Simulation summary

rhombohedral Cu3CdPd12S7 in R3m / r2SCAN meta-GGA / calculated band gap: 0.00 eV